Simulation summary

Crystal  Symmetry  Theory  Frequency of the most intense IR-active phonon [cm-1]  IR intensity of the most intense mode [km/mol]  Total IR intensity [km/mol]  Highest polar longitudinal optical phonon frequency [cm-1]
Ba2Ca2SbAsO  I4mm  r²SCAN+rVV10 and r²SCAN  288  1500  3508  343
Ba3CaGe2O6  P-3m1, No. 164  r2SCAN  566  2894  7846  708